Calculated properties

ScFe₂CrN (#123)
functional: GGA-PBEsol
remark: doubtful: the cell isn't fully relaxed
total magnetic moment per atom: 0.29 Bohr magnetons per atom